{"formula": "Ge", "case": "Co substitutional, at the measured lattice, charge 0, spin 1/2, about C3v symmetry, nucleus: Ge with 1 Co at 2.35 Å and 3 Ge at 2.45 Å, 2.35 Å from the atom with the most spin", "xc": "r2SCAN on HSE06 geometries", "remark": "may be spin-contaminated; the isotropic part lacks core polarization", "⁷³Ge Fermi contact hyperfine interaction [MHz]": -42.7, "uniaxial part (A∥ − A_iso)/2 of the Ge-73 hyperfine tensor [MHz]": -0.73}
{"formula": "rutile GeO2", "sg": "P4_2/mnm, #136", "case": "Os substitutional on Ge, charge +1, spin 3/2, about D2h symmetry, nucleus: Ge with 6 O at 1.85 to 1.90 Å, 3.47 Å from the atom with the most spin, mean of 4 alike", "xc": "HSE06", "remark": "the ground state is unsure; the isotropic part lacks core polarization", "⁷³Ge Fermi contact hyperfine interaction [MHz]": -0.81, "uniaxial part (A∥ − A_iso)/2 of the Ge-73 hyperfine tensor [MHz]": -0.13}